SevenNet-l3i5 (machine-learned potential) predicts that Al2Mo3Hf2Ta (C2, no. 5) has a shear modulus (Hill average) of 64.32 GPa, a Young's modulus (Hill average) of 170.6 GPa, a Poisson's ratio (Hill average) of 0.326, a longitudinal speed of sound in a polycrystal of 4.869 km/s, a transverse speed of sound in a polycrystal of 2.472 km/s and an elastic Debye temperature of 318.6 K.
PET-MAD-S 1.6+D3(BJ) (machine-learned potential) gives AgNaS (F-43m, no. 216) a shear modulus (Hill average) of 20.61 GPa, a Young's modulus (Hill average) of 54.21 GPa, an elastic constant C11 of 75.87 GPa, an elastic constant C12 of 35.51 GPa, an elastic constant C44 of 20.89 GPa and a Poisson's ratio (Hill average) of 0.316.
MACE-MPA-0 (machine-learned potential) predicts that W5Ta4 (P-3m1, no. 164) has a shear modulus (Hill average) of 110.9 GPa, a Young's modulus (Hill average) of 297.5 GPa, an elastic constant C11 of 452.3 GPa, an elastic constant C12 of 235.1 GPa, an elastic constant C13 of 247.2 GPa and an elastic constant C33 of 443.9 GPa.
SevenNet-l3i5 (machine-learned potential) gives ZnRhNiTa (I-4m2, no. 119) (remark: doubtful: it relaxed to a cell whose proportions differ from the given one's by over 8%) a shear modulus (Hill average) of 34.66 GPa, a Young's modulus (Hill average) of 98.16 GPa, an elastic constant C11 of 240.4 GPa, an elastic constant C12 of 148.2 GPa, an elastic constant C13 of 192.8 GPa and an elastic constant C33 of 212.8 GPa.
DFT-PBEsol gives Sc2MgSiO6 (R-3, no. 148) a shear modulus (Hill average) of 92.84 GPa, a Young's modulus (Hill average) of 231.2 GPa, an elastic constant C11 of 334.4 GPa, an elastic constant C12 of 129.2 GPa and an elastic constant C13 of 53.11 GPa.
SevenNet-0 (machine-learned potential) gives PtTi2HfS8 (C2/m, no. 12) a shear modulus (Hill average) of 17.10 GPa, a Young's modulus (Hill average) of 44.38 GPa, a Poisson's ratio (Hill average) of 0.298, a longitudinal speed of sound in a polycrystal of 3.484 km/s, a transverse speed of sound in a polycrystal of 1.870 km/s and an elastic Debye temperature of 227.0 K.
PET-OMat-S (machine-learned potential) gives Ru4FeMnV2 (I4/mmm, no. 139) a shear modulus (Hill average) of 96.82 GPa, a Young's modulus (Hill average) of 253.5 GPa, an elastic constant C11 of 307.6 GPa, an elastic constant C12 of 161.8 GPa, an elastic constant C13 of 184.2 GPa and an elastic constant C33 of 317.9 GPa.
MACE-MPA-0 (machine-learned potential) predicts that Rh3Fe2MnZr6 (Cmmm, no. 65) has a shear modulus (Hill average) of 48.35 GPa, a Young's modulus (Hill average) of 130.3 GPa, a highest zone-centre vibration of the computed cell of 218.2 cm⁻¹, an energy of mixing from Zr2MnRh and Zr2FeRh in the P4/mmm structure of -5.758 meV/atom, a Poisson's ratio (Hill average) of 0.348 and a longitudinal speed of sound in a polycrystal of 4.974 km/s.
MACE-MPA-0 (machine-learned potential) predicts that HfTi2Rh3Ni2B (Amm2) has a shear modulus (Hill average) of 70.06 GPa, a Young's modulus (Hill average) of 186.9 GPa, a highest zone-centre vibration of the computed cell of 473.5 cm⁻¹, an energy of mixing from Hf3Rh3Ni2B and Ti3Rh3Ni2B in the P-62m structure of 11.94 meV/atom, a Poisson's ratio (Hill average) of 0.334 and a longitudinal speed of sound in a polycrystal of 5.361 km/s.
PET-MAD-S 1.6 (machine-learned potential) gives AgZrCd (P63/mmc, no. 194) a shear modulus (Hill average) of 39.32 GPa, a Young's modulus (Hill average) of 103.3 GPa, an elastic constant C11 of 169.0 GPa, an elastic constant C12 of 70.20 GPa, an elastic constant C13 of 53.37 GPa and an elastic constant C33 of 144.1 GPa.
SevenNet-0 (machine-learned potential) gives Fe3CrZr2 (R-3m, no. 166) (remark: not the ground state) a shear modulus (Hill average) of 44.92 GPa, a Young's modulus (Hill average) of 121.3 GPa, an elastic constant C11 of 213.3 GPa, an elastic constant C12 of 118.5 GPa, an elastic constant C13 of 96.75 GPa and an elastic constant C33 of 178.1 GPa.
PET-OMAD-S (machine-learned potential) gives IrNbSi (F-43m, no. 216) a shear modulus (Hill average) of 60.80 GPa, a Young's modulus (Hill average) of 163.8 GPa, an elastic constant C11 of 237.8 GPa, an elastic constant C12 of 148.5 GPa, an elastic constant C44 of 74.75 GPa and a Poisson's ratio (Hill average) of 0.347.
SevenNet-0+D3(BJ) (machine-learned potential) predicts that MgCdZn2TeS3 (Cm) has a shear modulus (Hill average) of 15.54 GPa, a Young's modulus (Hill average) of 42.82 GPa, a highest zone-centre vibration of the computed cell of 304.9 cm⁻¹, an energy of mixing from MgCdZn2S4 and MgCdZn2Te4 in the Cm structure of 36.34 meV/atom, a Poisson's ratio (Hill average) of 0.378 and a longitudinal speed of sound in a polycrystal of 4.274 km/s.
PET-OMAD-S (machine-learned potential) predicts that InY3C (Pm-3m, no. 221) has a shear modulus (Hill average) of 61.95 GPa, a Young's modulus (Hill average) of 147.2 GPa, an elastic constant C11 of 166.5 GPa, an elastic constant C12 of 34.87 GPa, an elastic constant C44 of 59.51 GPa and a Poisson's ratio (Hill average) of 0.188.
PET-OMat-S (machine-learned potential) predicts that In2NiCo2 (R3m, no. 160) has a shear modulus (Hill average) of 26.94 GPa, a Young's modulus (Hill average) of 74.96 GPa, an elastic constant C11 of 196.4 GPa, an elastic constant C12 of 84.04 GPa, an elastic constant C13 of 79.27 GPa and an elastic constant C33 of 160.1 GPa.
SevenNet-l3i5 (machine-learned potential) gives ZnRhMg4 (P4/mmm, no. 123) a shear modulus (Hill average) of 13.64 GPa, a Young's modulus (Hill average) of 36.94 GPa, an elastic constant C11 of 79.74 GPa, an elastic constant C12 of 50.69 GPa, an elastic constant C13 of 50.26 GPa and an elastic constant C33 of 41.39 GPa.
PET-OMat-S (machine-learned potential) gives Pb2SiGe3 (P3m1, no. 156) a shear modulus (Hill average) of 22.24 GPa, a Young's modulus (Hill average) of 56.99 GPa, an elastic constant C11 of 73.95 GPa, an elastic constant C12 of 29.35 GPa, an elastic constant C13 of 24.83 GPa and an elastic constant C33 of 84.81 GPa.
DFT-PBEsol predicts that Zn2SrN2 (P-3m1, no. 164) has a shear modulus (Hill average) of 82.69 GPa, a Young's modulus (Hill average) of 202.4 GPa, an elastic constant C11 of 226.0 GPa, an elastic constant C12 of 57.03 GPa and an elastic constant C13 of 75.53 GPa.
DFT-PBEsol gives In2Al2NP2As (Pm, no. 6) a shear modulus (Hill average) of 37.56 GPa, a Young's modulus (Hill average) of 97.84 GPa, a highest zone-centre vibration of the computed cell of 669.3 cm⁻¹, an energy of mixing from Al4NP2As and In4NP2As in the Pm structure of -45.17 meV/atom, a Poisson's ratio (Hill average) of 0.302 and a Vickers hardness (empirical estimate) of 5.672 GPa.
PET-OMat-S (machine-learned potential) predicts that WHfSi2 (P21/m) has a shear modulus (Hill average) of 86.83 GPa, a Young's modulus (Hill average) of 225.0 GPa, a Poisson's ratio (Hill average) of 0.295, a longitudinal speed of sound in a polycrystal of 5.183 km/s, a transverse speed of sound in a polycrystal of 2.793 km/s and an elastic Debye temperature of 371.4 K.
MACE-MPA-0 (machine-learned potential) gives Na3ScY2O6 (C2/m, no. 12) a shear modulus (Hill average) of 55.16 GPa, a Young's modulus (Hill average) of 137.1 GPa, a Poisson's ratio (Hill average) of 0.242, a longitudinal speed of sound in a polycrystal of 6.408 km/s, a transverse speed of sound in a polycrystal of 3.737 km/s and an elastic Debye temperature of 517.2 K.
DFT-PBEsol predicts that GaPtTiLi (F-43m, no. 216) has a shear modulus (Hill average) of 77.83 GPa, a Young's modulus (Hill average) of 199.1 GPa, an elastic constant C11 of 201.7 GPa, an elastic constant C12 of 124.4 GPa and an elastic constant C44 of 123.9 GPa.
DFT (LDA) gives Cd3HgMg2S3Te3 (P31m, no. 157) a shear modulus (Hill average) of 14.89 GPa, a Young's modulus (Hill average) of 40.73 GPa, a highest zone-centre vibration of the computed cell of 359.3 cm⁻¹, an energy of mixing from MgCdSTe and HgCdSTe in the P3m1 structure of 0.140 meV/atom, a Poisson's ratio (Hill average) of 0.368 and a longitudinal speed of sound in a polycrystal of 3.661 km/s.
PET-OMAD-S (machine-learned potential) gives TiSiC2 (P3m1, no. 156) a shear modulus (Hill average) of 79.66 GPa, a Young's modulus (Hill average) of 208.3 GPa, an elastic constant C11 of 325.2 GPa, an elastic constant C12 of 109.7 GPa, an elastic constant C13 of 130.5 GPa and an elastic constant C33 of 242.2 GPa.
PET-OMat-S (machine-learned potential) gives barium tritelluride (BaTe3) (C2/m, no. 12) (remark: doubtful: the cell is unstable against strain in DFT) a shear modulus (Hill average) of 12.39 GPa, a Young's modulus (Hill average) of 31.73 GPa, a Poisson's ratio (Hill average) of 0.281, a longitudinal speed of sound in a polycrystal of 2.698 km/s, a transverse speed of sound in a polycrystal of 1.490 km/s and an elastic Debye temperature of 146.2 K.
PET-MAD-S 1.6 (machine-learned potential) predicts that Pb3Sr2BaSe6 (C2/m, no. 12) has a shear modulus (Hill average) of 27.24 GPa, a Young's modulus (Hill average) of 68.09 GPa, a highest zone-centre vibration of the computed cell of 147.4 cm⁻¹, a Poisson's ratio (Hill average) of 0.249, a longitudinal speed of sound in a polycrystal of 3.614 km/s and a transverse speed of sound in a polycrystal of 2.088 km/s.
PET-MAD-S 1.6 (machine-learned potential) predicts that Ca2Pt2Sn (Immm) has a shear modulus (Hill average) of 36.23 GPa, a Young's modulus (Hill average) of 93.99 GPa, a Poisson's ratio (Hill average) of 0.297, a longitudinal speed of sound in a polycrystal of 3.816 km/s, a transverse speed of sound in a polycrystal of 2.051 km/s and an elastic Debye temperature of 240.7 K.
DFT-PBEsol gives Sn2Pb2S3Se (R-3m, no. 166) a shear modulus (Hill average) of 32.77 GPa, a Young's modulus (Hill average) of 82.94 GPa, an elastic constant C11 of 100.2 GPa, an elastic constant C12 of 30.44 GPa, an elastic constant C13 of 46.03 GPa and an elastic constant C33 of 85.30 GPa.
DFT-r2SCAN gives CuAlCo3W (I4/mmm, no. 139) (remark: doubtful) a shear modulus (Hill average) of 93.39 GPa, a Young's modulus (Hill average) of 237.8 GPa, a highest zone-centre vibration of the computed cell of 347.4 cm⁻¹, a Poisson's ratio (Hill average) of 0.273, a longitudinal speed of sound in a polycrystal of 5.348 km/s and a transverse speed of sound in a polycrystal of 2.987 km/s.
PET-OMat-S (machine-learned potential) gives AuRu2Y3 (P4/mmm, no. 123) a shear modulus (Hill average) of 37.06 GPa, a Young's modulus (Hill average) of 98.74 GPa, an elastic constant C11 of 175.0 GPa, an elastic constant C12 of 66.22 GPa, an elastic constant C13 of 63.57 GPa and an elastic constant C33 of 149.1 GPa.
SevenNet-0 (machine-learned potential) predicts that Y2H2O2SeS (Pm) has a shear modulus (Hill average) of 13.37 GPa, a Young's modulus (Hill average) of 36.99 GPa, a Poisson's ratio (Hill average) of 0.383, a longitudinal speed of sound in a polycrystal of 4.422 km/s, a transverse speed of sound in a polycrystal of 1.924 km/s and an elastic Debye temperature of 244.4 K.
PBE0-1/3 gives InSiO3 (P-31m) a shear modulus (Hill average) of 63.43 GPa, a Young's modulus (Hill average) of 165.4 GPa, an elastic constant C11 of 271.9 GPa, an elastic constant C12 of 108.3 GPa, an elastic constant C13 of 82.34 GPa and an elastic constant C33 of 196.8 GPa.